{"formula": "SrSeO₄", "sg": "P2₁/c", "xc": "r2SCAN with spin–orbit coupling", "spin splitting of the valence band [meV]": 0.00, "k-linear spin-splitting coefficient of the valence band [eV Å]": 0.00, "energy separation of the spin-split conduction bands [meV]": 0.00, "conduction-band spin-splitting coefficient α [eV Å]": 0.00}
{"formula": "InSn", "sg": "Cmmm", "xc": "r²SCAN", "mean Bader charge on indium atoms [e]": 0.11, "mean Bader charge on tin atoms [e]": -0.11}
{"formula": "LiGdBr₄ (lithium gadolinium bromide)", "sg": "I4₁/a", "xc": "r2SCAN+rVV10", "magnetic polarization J [T]": 0.50}
{"formula": "IrPtGa₄ intermetallic", "sg": "I4₁/amd", "xc": "r²SCAN", "D(EF) [per eV per atom]": 0.43}
{"formula": "Rh₂InSn intermetallic", "sg": "I4/mmm", "xc": "r²SCAN", "CIELAB lightness L*": 76, "CIELAB a*": -2, "b* value": -1, "chroma (C*ab)": 2}
{"formula": "Cs₃Tl₂Br₅Cl₂", "sg": "I4/mmm", "xc": "r2SCAN+rVV10", "closest Tl–Cl contact distance [Å]": 2.77, "closest Tl–Br contact distance [Å]": 2.84, "closest Cs–Cl contact distance [Å]": 3.36, "closest Cs–Br contact distance [Å]": 3.76}
{"formula": "KErSnCl₆ (potassium erbium tin chloride)", "sg": "P312", "xc": "r2SCAN+rVV10", "electron density-of-states effective mass [m0]": 2.4, "NC (300 K) [per cm³]": 9.5e+19, "E_CB2 − E_CB1 [eV]": 0.36, "hole eff. mass [m0]": 5.6, "valence-band density-of-states effective mass [m0]": 7.1, "Nv at 300 K [per cm³]": 4.8e+20}
{"formula": "K₄LaNp₃O₁₂ (potassium lanthanum neptunium oxide)", "sg": "C2/m", "xc": "r2SCAN+U", "Vzz at the La nucleus [×10²¹ V/m²]": 2.14, "η of the EFG at La": 0.09, "modulus of the lanthanum nuclear quadrupole coupling e²Qq/h [MHz]": 10.7, "highest ν_NQR(La) [MHz]": 2.28}